DFT results

Q: What does PBEsol on HSE06 geometries give for the model's 64 Si atoms bonded to four C in the 4H-SiC in a stack of SiO2 on 4H-SiC(11-20) (remark: atoms' shifts narrowly missed their lab check; one small model of the interface; the frozen core made Si's shifts 12% too large in test molecules)?
A: The mean initial-state Si 2p binding-energy shift (relative to the mean line inside the 4H-SiC) is 0.00 eV, the lowest initial-state Si 2p binding-energy shift (relative to the mean line inside the 4H-SiC) is -0.14 eV and the highest initial-state Si 2p binding-energy shift (relative to the mean line inside the 4H-SiC) is 0.26 eV.